When B interstitial in a TiN(001)/amorphous HfO<sub>2</sub>/TiN(001) stack containing 5.2 additional O per nm² (2.4 Å from the electrode's outer plane at interface 1, 8.6×10¹³ per cm²) is calculated with r2SCAN (remark: one site in one model), the ΔN<sub>Bader</sub> of the electrode due to the defect (positive for electrons gained) is 1.18, the d(B–O), shortest bond of the B atom is 1.36 angstrom and the Q<sub>Bader</sub>(B) is 2.42 e.